DFT results

Formula, Space group, Case, Method, Remark, Result
ScInN2, P3m1, "(11-20) surface, 3.5 Å film", PW91, -, ionization potential (IP) 4.53 eV
rhombohedral ZnSiN2 (zinc silicon nitride), R3m, "Bi atom occupying a Zn lattice site (BiZn), 1 of 7 replaced", revPBE+D3(BJ), doubtful: it includes the strain energy of another functional's geometry, substitution energy E_sub 4.49 eV